Computed values

We ran rev-vdW-DF2 on cubic W6IrRh [Pm-3] and found that its volume is 15.5 Å³ per atom.